ordered Mg0.25Cd0.75Sb2 [No. 21], temperature: 600, bands: hse06, carriers: holes, doping: 19 by phonons at Γ and the response to a field (r2SCAN+rVV10) => DC dielectric constant specified in the AMSET settings 22.7, effective polar optical phonon energy 11 meV
CdZnO2 [P3m1] by phonons at Γ and the response to a field (r2SCAN) => DC dielectric constant specified in the AMSET settings 11.4, effective polar optical phonon energy 59 meV
In16O17 [No. 8], temperature: 900, bands: hse06, carriers: electrons, doping: 19 by phonons at Γ and the response to a field (r2SCAN) => DC dielectric constant specified in the AMSET settings 10.9, effective polar optical phonon energy 49 meV
Bi2Al2NaRbSb6 [No. 31], temperature: 600, bands: hse06, carriers: electrons, doping: 19 by phonons at Γ and the response to a field (r2SCAN+rVV10) => DC dielectric constant specified in the AMSET settings 16.9, effective polar optical phonon energy 12 meV
InNaTe2 [No. 122], temperature: 300, bands: hse06, carriers: electrons, doping: 19 by phonons at Γ and the response to a field (r2SCAN+rVV10) => DC dielectric constant specified in the AMSET settings 8.6, effective polar optical phonon energy 20 meV
pyrite-type zinc diselenide, temperature: 900, bands: hse06, carriers: electrons, doping: 19 by phonons at Γ and the response to a field (r2SCAN) => DC dielectric constant specified in the AMSET settings 20.9, effective polar optical phonon energy 21 meV
TiZnCu2Te4 [No. 111], temperature: 900, bands: hse06, carriers: holes, doping: 19 by phonons at Γ and the response to a field (r2SCAN) => DC dielectric constant specified in the AMSET settings 9.2, effective polar optical phonon energy 19 meV
O1-nickel dioxide, temperature: 600, bands: hse06, carriers: electrons, doping: 19 by phonons at Γ and the response to a field (r2SCAN+U) => DC dielectric constant specified in the AMSET settings 11.7, effective polar optical phonon energy 86 meV
Ag3Ge2Si3P6 [No. 217], temperature: 900, bands: hse06, carriers: electrons, doping: 19 by phonons at Γ and the response to a field (r2SCAN+rVV10) => DC dielectric constant specified in the AMSET settings 18.7, effective polar optical phonon energy 18 meV
Ce2BaRaAs4 [No. 74], temperature: 600, bands: hse06, carriers: holes, doping: 19 by phonons at Γ and the response to a field (r2SCAN+rVV10) => DC dielectric constant specified in the AMSET settings 30.2, effective polar optical phonon energy 23 meV
AgYSe2 [No. 156], temperature: 900, bands: hse06, carriers: holes, doping: 19 by phonons at Γ and the response to a field (r2SCAN) => DC dielectric constant specified in the AMSET settings 14.0, effective polar optical phonon energy 27 meV
MoLa2O6 [No. 142] by phonons at Γ and the response to a field (r2SCAN) => DC dielectric constant specified in the AMSET settings 14.9, effective polar optical phonon energy 52 meV